Calculated properties

[r²SCAN] LaCoInGaBi (space group Pmm2), 2 + 2 superlattice: bulk modulus = 69 GPa
[HSE] iron pernitride (FeN2) (space group Pnnm): formation energy = 0.52 eV per atom
[HSE] Nb2NiRu (space group P4/mmm), 1:1 superlattice (remark: doubtful: it includes the strain energy of another functional's geometry): formation energy = -0.19 eV per atom
[GGA-PBEsol] Gd2B3C2 (space group Cmmm): volume = 12.1 Å³ per atom
[HSE] Pb2Bi2S5, 2D form, parallel bilayer, S-on-Bi stacking: computed band gap = 1.36 eV
[GGA-PBEsol] NbW5 (space group C2/m): formation energy = -0.05 eV per atom
[r²SCAN] Hf2CoIrNi2Si6 (space group R3m), 2:2 superlattice: volume = 15.0 Å³ per atom
[MACE-MPA-0 (machine-learned potential)] Lu2BiO2 (space group I4/mmm): shear modulus (Hill average) = 31.78 GPa, Young's modulus (Hill average) = 83.74 GPa, elastic constant C11 = 113.3 GPa, elastic constant C12 = 62.85 GPa, elastic constant C13 = 45.01 GPa, elastic constant C33 = 158.4 GPa
[HSE] Na2SrSeS (space group P3m1), 1:1 superlattice: electron effective mass = 0.26 electron masses
[evGW@r2SCAN] rock-salt lead(II) selenide: computed band gap = 0.81 eV; vs experiment: band gap 0.28 eV (300 K)
[HSE] SnPbTe2 (space group P4/nmm), 4:4 superlattice: density = 7.221 g/cm³, mean distance to the nearest neighbour = 3.183 Å, lattice constant a = 4.551 Å, lattice constant c = 25.81 Å, mean distance from Pb to its 6 nearest neighbours = 3.235 Å, mean distance from Sn to its 6 nearest neighbours = 3.207 Å
[HSE] Sr2Li2BiSbTe6 (space group Pm), 1:1 superlattice: formation energy = -0.96 eV per atom
[rev-vdW-DF2] HfBiTe, sheet, two layers, parallel, Te over Te (remark: doubtful): work function = 4.77 eV
[HSE] CoIrNiPtCu6 (space group Pm), 1:1 superlattice: density of states within about 0.4 eV of the Fermi level = 0.323 states/eV per atom, spin polarisation near the Fermi level = -16.74 %, largest spin moment on one atom = 2.262 μB
[LDA] SnPbBiSbO4Cl2 (space group Cm), 2 + 2 superlattice: electron effective mass = 0.31 electron masses
[r2SCAN+rVV10] O1-nickel(IV) oxide (space group P-3m1): lattice constant a = 2.772 Å, lattice constant c = 4.335 Å, density = 5.221 g/cm³, mean distance to the nearest neighbour = 1.856 Å, mean distance from Ni to its 6 nearest neighbours = 1.856 Å